Calculated properties

Calculations on gaseous BCl2(OSiH3) (name: dichloro(siloxy)borane) with ωB97X-D3(BJ) yield a shortest B–Cl bond length (central atom to ligand) of 1.752 angstrom, a longest centre–ligand distance r_max(B–Cl) of 1.767 angstrom, a r(B-O) of 1.336 angstrom, an angle Cl-B-Cl of 119 deg, a minimum bond angle θ(Cl–B–O) of 120 deg and a largest angle subtended at B by Cl and O of 121 deg.